DFT results

Calculations on a surface W atom (bonded to 10 W, and to Ga and C of the adsorbate; 0.1 Å above the adsorbate-free surface's top heavy atom) beside the adsorbed product of the step GaMe3 → GaMe2* + Me* on bare W(110) slab (adsorbate coverage of 0.88 per nm²) with r2SCAN+rVV10 (remark: the product may have lower forms) yield a length of the shortest tungsten–tungsten bond of 2.70 Å, a maximum W–W bond length of 3.25 Å, a d(W–Ga_ads) of 2.61 Å and a d(W–C_ads) of 2.64 Å.